First-principles data

Si-alloyed polar Pca2₁ Hf0.5Zr0.5O2 with Si on 6.25% of cation sites, film orientation (111), -1% biaxial strain, Hf15Zr15Si2O64 simulation cell, one quasi-random structure / HSE06 on r²SCAN+rVV10 geometries (remark: not checked against measurements) / calculated band gap E_g (counting any defect levels) 5.73 eV
t-phase ZrO2 (space group P42/nmc) with 12.5 cation% Al and 6.25 cation% Mo, fully relaxed, single Zr26Al4Mo2O64 SQS / PBEsol (remark: not checked against measurements; the tetragonal cell is distorted, and is tetragonal only on average) / calculated band gap E_g (counting any defect levels) 2.28 eV